With ωB97X-D3(BJ), we obtain for gaseous BCl3(OH2)⁺ (doublet, cation of: aquatrichloroboron) a maximum bond angle θ(Cl-B-O) of 110 deg.